First-principles data

According to BEEF-vdW, the Ag1 Co1 Y4(100) surface [No. 15] (4.1 Å film) (remark: doubtful: it includes the strain energy of another functional's geometry) has a surface formation energy of 1.31 J/m².
According to LDA+U, the Ba1 Mn1 O6 W1(11-20) surface [No. 149] (7.6 Å film) (remark: doubtful: it includes the strain energy of another functional's geometry) has a surface formation energy of 1.20 J/m².